Computed values

Crystal; Symmetry; Case; Method; Remark; Result
Cs2TlMnCl6; Fm-3m, cubic; (110) slab, 11.2 Å thick; HSE12s; -; largest on-site spin moment 4.556 μ_B
ZrSn2S4Se2; C2/m, monoclinic; two-dimensional structure, 1 ML; HSE06+D3; -; calculated energy gap 1.49 eV
TaSn2SSe5; Cm, monoclinic; -; HSE06+D3(BJ); -; density of states within about 0.4 eV of the Fermi energy 0.163 states/eV per atom
Al7P3AsSb3; R3m; N substituting for P (site 2 of 3), 1 in 9; PBEsol; doubtful: it relaxed to a cell whose proportions differ from the given one's by over 8%; substitution energy E_sub 0.49 eV
Sc2SbTe; R3m, rhombohedral; (11-20) slab, 4.0 Å thick; r2SCAN; -; vacuum work function 4.05 eV
TiNbNi; Ima2, orthorhombic; (010) slab, 6.1 Å thick; r2SCAN; -; "mean nearest-neighbor separation 2.464 Å; film thickness (nucleus to nucleus) 4.433 Å; minimum nearest-neighbour distance 2.368 Å"
Ba2PdAu6Si; R-3m; (11-20) surface, 9.9 Å film; BEEF-vdW; -; vacuum work function 4.22 eV
MoCu; P4/mmm, tetragonal; -; r2SCAN; -; "density of states within about 0.2 eV of the Fermi energy 0.673 states/eV per atom; mean Fermi speed 5.846 10⁵ m/s"
Co4SnSb12; Im-3; Rh substituting for Co, 1 in 8; r2SCAN+rVV10; -; density of states within about 0.4 eV of the Fermi energy 0.314 states/eV per atom
Zr2Cu2P3; P-1, triclinic; As atom occupying a P lattice site (next to 4 Cu and 3 Zr), 1 out of 12; PBEsol; -; substitution energy E_sub 0.69 eV
HfCoNiIn; F-43m, cubic; Fe atom occupying a Ni lattice site, 1 out of 8; r2SCAN+rVV10; -; substitution energy E_sub 1.07 eV
YRuZn2; I4/mmm; -; r2SCAN; -; formation energy -0.30 eV atom⁻¹